formula  symmetry  method  magnetic moment per atom [Bohr magnetons per atom]
Gd2NiO4  I4/mmm  r2SCAN+U  0.00
Mg2VO4  I4_1/amd  r2SCAN+U  0.14
Y2MnCrO6  P2_1/c  r2SCAN+U  0.00
SrMnN3  Cmcm  r²SCAN  0.00
MnNiP  P-62m  r²SCAN  0.00
CrSnAsO6  P4_2nm  r2SCAN+U  0.00
Ni3(O2)4  R-3  r2SCAN+U  0.10
II-Ni4Nb2O9  -  r2SCAN+U  0.00
Cs2KCoCl6  Immm  r2SCAN+U+rVV10  0.00
zeta-Mn2N  Pbcn  r²SCAN  0.00